First-principles data

optB88-vdW//rev-vdW-DF2 predicts that the reaction Mo(N(CH3)2)4(g) + 4 (CH3)2NNH2(g) → Mo(s) + 4 CH3NCH2(g) + 8 HCN(g) + 14 H2(g) (remark: this method missed its lab check, putting depositions too far uphill) has an electronic reaction energy of 14.63 eV, a reaction free energy with each gas at 1 bar (200 °C) of -3.14 eV, a reaction free energy with each gas at 1 bar (300 °C) of -6.07 eV and a reaction free energy with each gas at 1 bar (400 °C) of -9.03 eV. rev-vdW-DF2 gives the reaction Ru(acac)2(CO)2(g) + 3 AlH3(N(CH3)3)(g) → Ru(s) + 3 AlH2(acac)(g) + 3/2 N(CH3)3(g) + 3/2 HCN(g) + 4 H2(g) (acac: acetylacetonate) (remark: this method missed its lab check, putting depositions too far uphill) an electronic reaction energy of -0.77 eV, a reaction free energy with each gas at 1 bar (200 °C) of -5.57 eV, a reaction free energy with each gas at 1 bar (300 °C) of -6.39 eV and a reaction free energy with each gas at 1 bar (400 °C) of -7.23 eV.